When the complex formed by carbon on a lattice site and zinc on a lattice site in diamond cubic silicon (Fd3̄m, No. 227) (charge-state-specific ground-state geometry) is calculated with r²SCAN (remark: the spin is unsure), the relaxation volume ΔV_rel of the 0 charge state is -21.6 Å3, the slope of the defect formation energy versus biaxial strain in the (001) plane (tensile positive) for charge state 0 is 165 meV/%, the dE_f/dε for uniaxial stress ∥ [110] (ε > 0 in tension, q = 0, min. over orientations) is 39 meV/% and the highest slope of formation energy vs. tensile strain among defect orientations, uniaxial stress along [110], charge 0 is 116 meV/%. We ran PBEsol on HSE06 geometries on the complex formed by a carbon-on-oxygen substitution and a gallium-on-aluminum substitution in α-alumina (charge 0, spin 1, about C1 symmetry, nucleus: Al with 5 O at 1.83 to 2.06 Å and 1 C at 2.08 Å, 2.08 Å from the atom with the most spin) and found that its aluminum-27 nuclear quadrupole coupling eQV_zz/h is -4.58 MHz and its Voronoi spin population of the atom is 0.058 electrons. We ran rev-vdW-DF2 on the reaction Sc(Me-amd)Cp2* → ScCp2* + Me-amd* on Al/Sc-terminated Al3Sc(111) precovered with 6.9 CH3 per nm² (2.03 nm² cell, Me-amd: N,N'-dimethylacetamidinate) (remark: this method missed its lab check on clean surfaces' barriers; the layer rearranges into a higher form than its reference, and a lower one may exist; DFT didn't follow the whole path; it binds differently on the clean surface; the clean surface's value is doubtful) and found that its transition-state energy relative to that on the clean surface, both referenced to the gas phase is 3.06 eV. When an O atom (bonded to C, and to Pd of the surface; accepting an H bond from O) of intact adsorbed hexafluoroacetylacetone (enol) on Pd(111) (clean surface) (surface coverage 0.95 nm⁻²) is calculated with r2SCAN+rVV10, the O–C bond length is 1.33 Å, the interatomic distance of the O-Pd bond (adsorbate to substrate) is 2.15 Å, the acceptor···H separation in the H bond accepted from O–H is 1.68 Å and the height z (z = 0 at the top heavy atom of the adsorbate-free surface) is 2.0 Å. We ran rev-vdW-DF2 on BH₃* → BH₂* + H* on Mo(110) precovered with 10.7 O/nm² (slab area 1.12 × 10⁻¹⁴ cm² per cell) (remark: the layer has a lower arrangement that the search missed; the layer rearranges into a higher form than its reference, and a lower one may exist) and found that its net atomic Bader charges summed over the adsorbate in the transition state is -0.73 e. We ran r²SCAN on niobium nitride (Fm3̄m, No. 225) (under uniaxial compression along [110], all other stress components relaxed) (remark: in r2SCAN the structure is unstable, or nearly so, even before it's strained) and found that its strain energy at 7% compressive strain is 43.7 meV/atom and its strain energy at 8% compressive strain is 51.5 meV/atom. When a surface Ti atom (bonded to 5 O, and to F of the adsorbate; 0.7 Å below the adsorbate-free surface's top heavy atom; one of 2 alike) beside intact adsorbed SiF4 on bare anatase TiO2(101) (coverage 0.86 per nm²) is calculated with r2SCAN on r2SCAN+rVV10 geometries (remark: at best metastable, as a reacted form is lower), the Bader effective charge of titanium in the ground state is 2.30 e and the Bader charge of Ti with the core hole (hole charge included) is 2.10 e. We ran ωB97M-V/C-PCM//B3LYP-D4 on the aqueous cleavage of the Ge-Si bond of Ge(OH)F2-SiH3 (a cluster model of SiGe) by HF (3 further explicit waters, etchant at 1 mol/L, associative path) (remark: this method missed its lab check; in ωB97M-V/SMD it lies below a neighboring minimum, so is no barrier from that side) and found that its ΔG‡(TS1) vs. separated reactants (Ge–F formation + H transfer, 25 °C) is 20.6 kJ/mol. When a Ga atom (neighbours O at 1.81, 1.87, 1.92, 2.08 and 2.08 Å; nearest metal In at 3.06 Å; 2.73 Å from the defect) at interstitial H (charge +1; as a hydroxyl; nearest metals In at 2.5 Å, In at 2.5 Å, In at 2.7 Å, Ga at 2.7 Å and Ga at 2.7 Å) in a-InGaO (In:Ga = 1:2) is calculated with HSE06 ΔSCF on r2SCAN geometries (remark: not checked against measurements; a learned potential made the glass; without the cell's charged background, about 0.2 eV higher per unit of positive charge), the Ga 2p core-level binding energy shift relative to the Ga average in the defect-free film is 0.10 eV. We ran rev-vdW-DF2 on r2SCAN+rVV10 geometries on one Kr atom in GeSe₂ glass (min.-energy site, 1 cell, d(center–nearest atom) = 3.33 Å in pristine glass, min. contact d(Kr···Se) = 3.52 Å) (remark: not checked against measurements; a learned potential made the glass) and found that its gas insertion energy E_ins (w.r.t. the free gas, negative for binding) is -0.15 eV. We ran rev-vdW-DF2 on the Al(CH₃) adsorbate on Rh(100) (remark: this method missed its lab check) and found that its formation energy (reference species: Al(s), CH₄(g), H₂(g)) is -1.75 eV. We ran r2SCAN+rVV10 on polar orthorhombic (Pca21) Hf0.5Zr0.5O2 with Ba on 3.12% of the cation sites and compensating vacancies on 1.56% of the O sites (clamped to the polar phase's (001) plane at +1% biaxial strain, in its own lowest orientation, one quasi-random Zr16Hf15BaO63 cell) (remark: not checked against measurements) and found that its energy relative to the polar orthorhombic Pca2_1 film is -5.7 meV per formula unit.